Calculated properties

HSE06 on r2SCAN+rVV10 geometries predicts that held-flat layered hexagonal Ga0.75Sc0.25N with O on the anion sublattice (12.5% of sites) and compensating vacancies on the cation sublattice (4.17% of sites) (relaxed lattice parameters and positions (zero stress), one Ga34Sc12N42O6 SQS, no configurational averaging) (remark: not checked against measurements) has an energy above the wurtzite phase of 248.3 meV per formula unit.

r²SCAN gives Ga-doped rocksalt AlN with 66.7% of the cation sites substituted (relaxed lattice parameters and positions (zero stress), one Ga32Al16N48 SQS, no configurational averaging) (remark: the same calculation in r2SCAN+rVV10 missed its lab check) an energy above the wurtzite phase of 785.4 meV per formula unit.

r2SCAN+rVV10 gives B3-type Al0.83Sc0.17N with Gd at 16.7% cation-site occupancy (relaxed lattice parameters and positions (zero stress), one Al32Sc8Gd8N48 SQS, no configurational averaging) (remark: not checked against measurements) an energy above the wurtzite phase of 98.6 meV per formula unit.

r²SCAN gives Cd-doped rocksalt ZnO with 33.3% of the cation sites substituted (relaxed lattice parameters and positions (zero stress), one Zn32Cd16O48 SQS, no configurational averaging) (remark: the same calculation in r2SCAN+rVV10 missed its lab check) an energy above the wurtzite phase of 141.7 meV per formula unit.